crystal, space group, system, method, result
Sc6Cu16Al7, Fm-3m, -, DFT-r2SCAN, magnetisation 0.029 T; spin polarisation at Fermi level 4 %
Co2NdB2, #14, -, DFT-r2SCAN, absorption of a small sphere in water (400 to 700 nm) 19 μm²/μm³; absorption of a small sphere in water (700 to 1350 nm) 4.7 μm²/μm³
TaBaSbS6, #149, -, r2SCAN+rVV10, elastic constant (C11) 91.6 GPa; elastic constant (C12) 55.8 GPa; elastic constant (C13) 29.2 GPa; elastic constant (C33) 42.1 GPa; elastic constant (C44) 15.7 GPa; elastic constant (C15) -13.1 GPa
RuIr3Ga4, Pmmm, 99Ru Mössbauer spectrum, DFT-r2SCAN, isomer shift against Ru metal (Ru) -0.65 mm/s; quadrupole coupling (Ru) -0.36 mm/s; field gradient Vzz (Ru) -4.65 ×10²¹ V/m²; field gradient's asymmetry (Ru) 0.20